Calculated properties

We ran rSCAN on a (010) slab of monoclinic Ge1 Sb2 Se2 Sn1 Te3 (#8) (5.9 Å slab) and found that its computed band gap is 0.84 eV. We ran DFT-HSE06 on a (001) slab of orthorhombic thorium cerium oxide (Th₂CeO₆) (#71) (17.5 Å slab) and found that its computed band gap is 3.26 eV.